Calculated properties

ZnS (P3m1)
functional: r²SCAN
remark: signs depend on the cell's orientation
piezo constant e15: 0.08 C m⁻²
piezo constant e22: 0.00 C m⁻²
piezo constant e31: 0.10 C m⁻²
piezo constant e33: -0.16 C m⁻²

SnGeSe2 (Pmc21)
functional: r²SCAN+rVV10 and r²SCAN
remark: signs depend on the cell's orientation
piezo constant e15: -0.07 C m⁻²
piezo constant e24: -0.13 C m⁻²
piezo constant e31: -0.38 C m⁻²
piezo constant e32: -0.38 C m⁻²
piezo constant e33: -0.85 C m⁻²

NdPdBi (F-43m)
functional: r²SCAN+rVV10 and r²SCAN
remark: signs depend on the cell's orientation
piezo constant e14: 0.28 C m⁻²

Fe2SeS3 (Pm)
functional: r²SCAN
remark: signs depend on the cell's orientation
piezo constant e11: -0.09 C m⁻²
piezo constant e12: -0.15 C m⁻²
piezo constant e13: -0.05 C m⁻²
piezo constant e15: 0.04 C m⁻²
piezo constant e24: 0.05 C m⁻²
piezo constant e26: -0.05 C m⁻²

PdB2O4 (I-42d)
functional: r²SCAN
remark: signs depend on the cell's orientation
piezo constant e14: 0.13 C m⁻²
piezo constant e36: 0.08 C m⁻²

Ca4GdO(BO3)3 (Cm)
functional: r²SCAN and HSE06
remark: signs depend on the cell's orientation
piezo constant e11: 0.27 C m⁻²
piezo constant e12: 0.46 C m⁻²
piezo constant e13: -0.17 C m⁻²
piezo constant e15: 0.26 C m⁻²
piezo constant e24: 0.28 C m⁻²
piezo constant e26: 0.67 C m⁻²

SrCaMgSi2O7 (P21)
functional: r²SCAN
remark: signs depend on the cell's orientation
piezo constant e14: -0.17 C m⁻²
piezo constant e16: -0.17 C m⁻²
piezo constant e21: -0.50 C m⁻²
piezo constant e22: -0.40 C m⁻²
piezo constant e23: -0.04 C m⁻²
piezo constant e25: 0.02 C m⁻²

beta-Ga2Se3
functional: r²SCAN
remark: signs depend on the cell's orientation
piezo constant e11: -0.15 C m⁻²
piezo constant e12: 0.06 C m⁻²
piezo constant e13: 0.04 C m⁻²
piezo constant e15: -0.04 C m⁻²
piezo constant e24: 0.09 C m⁻²
piezo constant e26: 0.02 C m⁻²